First-principles data

Calculations on tetragonal barium calcium titanium oxide (BaCaTi<sub>2</sub>O<sub>6</sub>) [P4/mmm, no. 123] (P4/mmm chemical order, 67% hetero-pairs) with PBE (remark: doubtful: it includes the strain energy of another functional's geometry) yield a total energy with respect to the Fm-3m-ordered phase of -6.952 meV per atom.